First-principles data

GW (G0W0 from PBE) gives Si3GeSn2 (I-4m2) (at 2 GPa) a computed band gap of 0.77 eV.